First-principles data

crystal	case	functional	remark	result
amorphous ternary oxide containing gallium and zinc in a mole ratio of 2 to 1	O atom (bonded to 3 Ga and 1 Zn; to 2 Ga and 1 Zn without the defect; 3.05 Å from the defect) at an O vacancy (charge 0; the missing O was bonded to 2 Ga and 1 Zn; nearest metals Ga at 1.4 Å, Zn at 1.7 Å, Ga at 1.8 Å, Zn at 3.3 Å and Ga at 3.5 Å)	LAK on r2SCAN geometries	such values missed their lab check; a learned potential made the glass	quadrupole coupling C_Q of ¹⁷O 2.31 MHz
amorphous In-Ga-Zn-O (In:Ga:Zn = 2:1:2)	O atom (bonded to 1 In, 1 Ga and 1 Zn; 2.87 Å from the defect) at interstitial H (charge -1; as a hydroxyl; nearest metals Ga at 2.3 Å, Zn at 2.4 Å, In at 2.9 Å, Zn at 3.1 Å and In at 3.3 Å)	LAK on r2SCAN geometries	such values missed their lab check; a learned potential made the glass; the structure isn't a minimum in HSE06; metals trap two of the electrons, and in HSE06 such forms are almost never as stable as charge +1; includes a lasting rearrangement of the glass	quadrupole coupling C_Q of ¹⁷O 4.42 MHz
amorphous In-Ga-Zn oxide (In:Ga:Zn = 2:3:1)	O atom (bonded to 1 In and 2 Ga; 2.94 Å from the defect) at interstitial H (charge -1; as a hydroxyl; nearest metals Zn at 2.4 Å, Ga at 2.6 Å, In at 2.7 Å, In at 2.8 Å and Ga at 3.0 Å)	LAK on r2SCAN geometries	such values missed their lab check; a learned potential made the glass; it may ionize in a larger cell; metals trap two of the electrons, and in HSE06 such forms are almost never as stable as charge +1	quadrupole coupling C_Q of ¹⁷O 5.97 MHz
amorphous ternary oxide containing gallium and zinc in a mole ratio of 1 to 2	O atom (bonded to 1 Ga and 2 Zn at 1.80 to 1.95 Å), undefected host, quenched structure no. 4	r2SCAN with semicore states	such values missed their lab check; a learned potential made the glass	quadrupole coupling C_Q of ¹⁷O 4.93 MHz
amorphous In-Ga-Zn-O (In:Ga:Zn = 3:2:1)	O atom (bonded to 4 In at 2.06 to 2.20 Å), undefected host, quenched structure no. 6	r2SCAN with semicore states	such values missed their lab check; a learned potential made the glass	quadrupole coupling C_Q of ¹⁷O -1.03 MHz
amorphous ternary oxide containing indium and gallium in a mole ratio of 1 to 1	O atom (bonded to 2 In and 1 Ga; 2.55 Å from the defect) at an O vacancy holding two H (charge 0; as two H on metals; the missing O was bonded to 2 In and 1 Ga; nearest metals Ga at 1.7 Å, In at 2.2 Å, In at 2.2 Å, In at 3.6 Å and Ga at 3.7 Å)	r2SCAN	such values missed their lab check; a learned potential made the glass	quadrupole coupling C_Q of ¹⁷O 5.82 MHz; field-gradient asymmetry η 0.27
amorphous ternary oxide containing indium and gallium in a mole ratio of 1 to 2	O atom (bonded to 2 In and 1 Ga at 1.95 to 2.23 Å), undefected host, quenched structure no. 5	LAK on r2SCAN geometries	such values missed their lab check; a learned potential made the glass	quadrupole coupling C_Q of ¹⁷O 3.65 MHz
amorphous In-Ga-Zn oxide (In:Ga:Zn = 10:1:1)	O atom (bonded to 2 In and 1 Ga; 2.73 Å from the defect) at an O vacancy with one H 2.3 Å away (charge -1; as H on metal; the missing O was bonded to 3 In; the metals nearest to the vacant site are In at 1.5 Å, In at 1.9 Å, In at 2.3 Å, In at 3.1 Å and In at 3.5 Å)	HSE06 on r2SCAN geometries	such values missed their lab check; a learned potential made the glass; it may ionize in a larger cell; metals trap two of the electrons, and in HSE06 such forms are almost never as stable as charge +1	quadrupole coupling C_Q of ¹⁷O 4.20 MHz